DFT results

Crystal, Space group, System, Theory, Remark, "Change in relaxed work of separation per Co atom (bulk-to-surface segregation energy, negative if embrittling) [eV]", "Change in relaxed work of separation ΔW_sep/W_sep,0 relative to the pure crystal [%]"
hexagonal ruthenium, "P6₃/mmc, No. 194", "(0001) cleavage through a layer of substitutional Co on Ru sites, 7.9 Co atoms/nm² (1 per 2 primitive surface cells), charge-neutral supercell, cleaved between atomic layers 2.13 Å apart", RPBE on rescaled r²SCAN geometries, the same calculation in r2SCAN missed its lab check, -0.24, -6.2